At the r²SCAN level, U₃NpOs₂ in Cm, monoclinic shows a plasma frequency ω_p of 1.46 eV, a root mean square (RMS) electron velocity on the Fermi surface of 1.16 ×10⁵ m/s, a product of resistivity and mean free path of 29.9 ×10⁻¹⁶ Ω m², a minimum plasma frequency of 1.34 eV, a maximum plasma frequency of 1.52 eV and a resistivity–mean free path product along the best axis of 25.6 ×10⁻¹⁶ Ω m².
According to r2SCAN+rVV10, C₁₅H₁₀BrFO in P-1, triclinic has an effective hole mass along a direction 11 degrees from the crystallographic b axis of 5.6 m_0, a m_h* (11° from a*) of 19 m_0 and a m_h at 6° to [001] of 47 m_0.